Computed values

When a vacuum-separated Hf<sub>0.5</sub>Zr<sub>0.5</sub>O<sub>2</sub> (-111) slab containing 6 cation layers and constructed from the monoclinic structure (space group P21/c) (Hf and Zr in alternate planes, with 2 H2O taken up on each face, doped with 1 La for Hf and 1 interstitial H per 44 Å² cell, dopants in the middle layers) is calculated with r2SCAN+rVV10 (remark: not checked against measurements; sensitive to the arrangement of H; the k-mesh can miss a band edge), the ionisation potential at the surface with the higher vacuum level before doping is 5.98 eV, the IE on the side of the slab with the lower vacuum level before doping is 6.62 eV, the χ, face with the higher vacuum level pre-doping is 2.13 eV, the E<sub>A</sub> at the face with the lower vacuum level prior to doping is 2.77 eV and the calculated energy band gap (counting any surface states) is 3.9 eV.